{"compound": "clean Cu(111) surface", "system": "Si atom (bonded to 3 H and Cl, and to 2 Cu of the surface) of intact adsorbed SiH3Cl, θ = 1.14 nm⁻²", "method": "r2SCAN+rVV10", "remark": "at best metastable, as a reacted form is lower", "shortest Si-H bond distance [Å]": 1.48, "max. Si-H bond distance [Å]": 1.70, "Si-Cl bond distance [Å]": 2.11, "shortest Si(adsorbate)–Cu(surface) bond length [Å]": 2.30, "d_max(Si–Cu_surf) [Å]": 2.31, "z coordinate relative to the highest non-hydrogen atom of the slab without adsorbate [Å]": 2.0}
{"compound": "the gas-phase protolysis SiCl(CH3)3 + HI → SiI(CH3)3 + HCl", "method": "ωB97X-D3(BJ)", "change in entropy from reactants to products at 298 K and 1 bar [J/(mol K)]": -1.3, "ΔZPE of reaction [kJ mol⁻¹]": 2.3}
{"compound": "gaseous ZnEt(CF3)", "system": "name: ethyl(trifluoromethyl)zinc", "method": "PBE0-D3(BJ)//ωB97X-D3(BJ)", "remark": "not checked against measurements", "adiabatic ionization energy (AIE) [eV]": 8.95, "adiabatic electron affinity EA_ad [eV]": 0.20, "anion vertical detachment energy [eV]": 1.16}
{"compound": "amorphous multicomponent oxide with In, Ga and Zn cations in a mole ratio of 4:2:3", "system": "Ga atom (bonded to 5 O at 1.84 to 2.14 Å), sample 1, generated by quenching, no defect introduced", "method": "HSE06 on r2SCAN geometries", "remark": "such values missed their lab check; a learned potential made the glass; the sign means little, as η is near 1", "NQCC C_Q for Ga-71 [MHz]": -16.0}
{"compound": "ethanethiol on the clean Ti(0001) surface", "system": "coverage 0.84 per nm², reacted: split into C2H5S (on Ti) and H (on Ti), 1 S-H bond opened", "method": "r2SCAN+rVV10", "remark": "this method missed its lab check; the slab's magnetism is unchecked; the slab's magnetism is probably much exaggerated; other products may be lower", "adsorption energy of the reacted state relative to the gas-phase molecule (negative if exothermic) [eV]": -4.01}
{"compound": "gaseous SiCl4", "system": "name: silicon tetrachloride", "method": "B2GP-PLYP-D3(BJ)//ωB97X-D3(BJ)", "vertical ionization energy [eV]": 11.79, "adiabatic ionization energy (AIE) [eV]": 11.37, "adiabatic electron affinity EA_ad [eV]": 0.64}
{"compound": "TaInSe₂", "space_group": "#187", "system": "r2SCAN-optimized geometry", "method": "r2SCAN + Boltzmann transport with a constant mean free path", "remark": "not checked against measurements; the lattice has imaginary phonons at 295 K in one or more functionals", "orbital MR (B ⊥ I, Bλ = 100 T nm, three-axis average) [%]": 1.1, "orbital MR (B ⊥ I, Bλ = 1000 T nm, three-axis average) [%]": 35, "orbital LMR at B × MFP = 100 T nm (mean of three axes) [%]": 0.37, "orbital LMR at B × MFP = 1000 T nm (mean of three axes) [%]": 6.8}
{"compound": "the reaction Al(N(CH3)2)3* + NiCl2* → Al(N(CH3)2)3Cl* + NiCl* on Al/Ni-terminated NiAl(110)", "method": "rev-vdW-DF2", "remark": "this method missed its lab check; only an estimate, as no saddle converged", "activation barrier from reactants adsorbed at infinite separation [eV]": 0.96}
{"compound": "a-SiO₂ (4.1 OH/nm²)", "system": "tetrakis(dimethylamido)hafnium adsorbed on a full inhibitor layer of bis(dimethylamino)dimethylsilane (bound by SiMe2(NMe2)2 + H* → SiC4H12N* + C2H7N; 2.1 per nm²), less one molecule per cell,, 1.45 nm² surface unit cell, gas-phase pressure of 10 Pa", "method": "transition-state theory on r2SCAN+rVV10", "remark": "not checked against measurements; one patch of a glass that a learned potential made; the reference layer relaxed to a lower form; the slab has a lower form; with estimated vibrations", "log10(θ) at adsorption-desorption equilibrium for the intact molecule, 250 °C, reactions ignored": -8.8}
{"compound": "gaseous PI", "system": "name: phosphorus monoiodide", "method": "ωB97M-V without VV10//ωB97X-D3(BJ)", "permanent dipole moment [D]": 0.04}
{"compound": "triclinic IrTe₂", "space_group": "#2", "system": "crystal structure from r²SCAN, cell edges a, b, c in order of increasing length", "method": "r2SCAN meta-GGA", "remark": "without dispersion, so weakly bound layers or chains may lie too far apart", "Fermi velocity averaged over the Fermi surface [×10⁵ m/s]": 5.99}
{"compound": "baddeleyite (ZrO₂)", "system": "substitutional N impurity at the O site (N(O)), charge 0, spin 1/2, on the O site with 3 Zr at a mean 2.09 Å, about C1 symmetry, nucleus: Zr with 6 O at 2.07 to 2.28 Å and 1 N at 2.12 Å, 2.12 Å from the atom with the most spin", "method": "r2SCAN on HSE06 geometries", "remark": "this charge is never the stable one; the isotropic part lacks core polarization; in a test radical the isotropic part was over 25% off the all-electron value", "axial hyperfine parameter b of ⁹¹Zr (defined by A∥ = a + 2b) [MHz]": -1.70}
{"compound": "clean Ru(0001) surface", "system": "surface Ru atom (bonded to 9 Ru, and to In of the adsorbate; level with the adsorbate-free surface's top heavy atom; one of 3 alike) beside the adsorbed product of the step InMe3 → InMe2* + Me*, θ = 0.99 nm⁻²", "method": "RPBE ΔSCF on r2SCAN+rVV10 geometries", "remark": "its lab check passed, but had no case like this; the product may have lower forms", "binding energy of the Ru 3d5/2 photoemission line (zero at the Fermi level, calibrated using one measured line) [eV]": 279.66, "Ru 3d5/2 binding energy shift relative to the substrate peak [eV]": -0.34}
{"compound": "N on O's site in amorphous In-Ga-Zn oxide (In:Ga:Zn = 2:1:2)", "system": "at an O site originally bonded to Ga at 1.90 Å, In at 2.04 Å, In at 2.11 Å, Fermi level at the conduction band minimum, against ½N2 and ½O2", "method": "HISS", "remark": "a learned potential made the glass; not checked against measurements, and a related check on crystals missed; a single hole may be bound too weakly; one site in one model", "formation energy at charge 0 [eV]": 4.86}
{"compound": "interstitial molecular O₂ in amorphous Ga₂O₃", "system": "cavity-adjacent position occupied in the 0 charge state by spin-triplet O₂, both O atoms uncoordinated by metal", "method": "HISS", "remark": "a learned potential made the glass; not checked against measurements, and a related check on crystals missed; one site in one model", "effective correlation energy U [eV]": -0.04}
{"compound": "AlN(0001) with 75% of the surface Al atoms bearing NH₂ and 25% bearing NH₃", "system": "bis(cyclopentadienyl)dimethylhafnium adsorbed, 1.00 nm² surface unit cell, gas-phase pressure of 10 Pa", "method": "transition-state theory on HSE06-D3(BJ)//r2SCAN+rVV10", "remark": "not checked against measurements; the polar slab has an unscreened field", "log10(θ) at adsorption-desorption equilibrium for the intact molecule, 250 °C, reactions ignored": -7.0}